Simulation summary

Calculations on wurtzite BeO with Mg on 4.17% of the cation sites (stress-free, one quasi-random Be46Mg2O48 cell) with DFT-PBEsol (remark: not checked against measurements) yield a piezoelectrically stiffened longitudinal sound velocity along the c axis of 12.06 km s⁻¹.
Calculations on the gas-phase dissociation ZnH(OiPr)⁺ → Zn(OiPr)⁺ + H with ωB97M-V//ωB97X-D3(BJ) (remark: not checked against measurements) yield a dissociation energy at 0 K of 2.53 eV.
With DFT-PBEsol, we obtain for interstitial O at the metastable form of the coincidence interface of Al-terminated θ-CuAl2(001) with Ta-terminated WC-type TaN(0001) (solute coverage 1 atom per 1.08 nm², 3:15 coincidence cell, 15° rotation, TaN strained 0.1% and -3.7%) (remark: not checked against measurements; an idealized interface, with no sites tried inside the TaN; the clean interface may be only metastable) a segregation energy at the most stable site, relative to an interstitial site in bulk CuAl2 (negative = favourable) of -0.43 eV.
Calculations on the v_Al-Si_Al complex in α-aluminium oxide (charge-state-specific ground-state geometry) with hybrid DFT (HSE06) (remark: not checked against measurements) yield a ΔV_rel (q = -1, E_F = E_V) of 0.0 Å3 and a relaxation volume in charge state -1 with the Fermi level at the conduction band minimum of -8.3 Å3.
With DFT (r2SCAN), we obtain for Cl at the Σ7 (321)[-111] symmetric tilt grain boundary in bcc Mo (on the Mo site under the strongest compression, 1 solute/0.93 nm²) (remark: this method missed its lab check) a segregation energy ΔE_seg from a bulk Mo substitutional site (negative if bound) of -1.95 eV.
Calculations on Na_Ga in gallium monophosphide (defects of charge -2 at 1 × 10²⁰ cm⁻³, no scattering by free electrons or holes) with HSE06 (partly with r²SCAN force constants) + T-matrix and Boltzmann transport (remark: the same calculation in r2SCAN missed its lab check on dopants that give free carriers; the defect's scattering is probably a little low) yield a lattice thermal conductivity at 300 K with defect scattering from force-constant changes only of 34.7 W/m·K.
With HSE06 (partly with r²SCAN force constants) + T-matrix and Boltzmann transport, we obtain for Cd_Zn in zinc monoxide (uncharged defects, concentration 1×10^20 cm^-3) (remark: the same calculation in r2SCAN missed its lab check) a mean defect scattering rate of 1.5 THz phonons of 3.1 ns⁻¹, a mean defect scattering rate of 2 THz phonons of 31 ns⁻¹, a mean defect scattering rate of 3 THz phonons of 38 ns⁻¹ and a mean defect scattering rate of 4 THz phonons of 29 ns⁻¹.
With PBEsol ΔSCF on r²SCAN geometries, we obtain for the F_i-F_i complex in germanium (at the measured lattice, charge 0, atom: Ge with 4 Ge at 2.39 to 2.45 Å and 1 F at 2.65 Å, 2.6 Å from the defect) (remark: such values missed their lab check; one k-point can split like atoms by about 0.3 eV) a Ge 2p core-level shift (CLS) referenced to the ideal bulk crystal of -0.18 eV.